Compound; Theory; Remark; Static relative permittivity εr
Hf0.46Ba0.32Zr0.22O1.68 glass; r2SCAN meta-GGA; a learned potential made the glass; 16.8